Simulation summary

Zr3SiO8 (space group I-42m), Al on Si's site, in the growth that favours it most by r2SCAN with HSE06 band edges -> formation energy with Fermi level in mid gap -0.42 eV
KDy(SO4)2·H2O (space group P21/c), (010) surface, ending in OH over OH and O by DFT (r2SCAN) (remark: 4f levels left out) -> filled surface states above valence top 0.60 eV, tensile surface stress averaged over directions 0.4 N/m
AgBiS₂ (space group No. 166), Sr on the Ag site (Sr_Ag), at the defect's most favorable μ limit by r2SCAN with HSE06 band edges (remark: further charges may be stable) -> formation energy with Fermi level at valence band top (charge +1) -0.10 eV, formation energy with Fermi level at valence band top (charge 0) 1.00 eV
Na₂H₄Te₂O₇ (space group No. 2), (010) slab, terminated by H over H, O, HO and H by DFT (r2SCAN) -> outer atoms move out from slab middle (H) 0.23 Å